orthorhombic Ru2Ni3Al3Si2 [Amm2] (biaxial ε_∥ = +2%, (001) plane) was studied in r²SCAN, where its calculated energy gap equals 0.00 eV.